First-principles data

r²SCAN gives the point defect Be$_{Si}$ in GeSi$_{3}$ [P$\bar{4}$m2, tetragonal] (ordered alloy, 2g site coordinated by 2 Si and 2 Ge, mean distance 2.38 Å) a distance between Be and its nearest neighbor Si in the -1 charge state of 2.21 Å and a Be off-site displacement, q = -1 of 0.04 Å.